Q: What does rVV10 give for GeO4Zn3 (R3m)?
A: The volume is 12.9 Å³ per atom.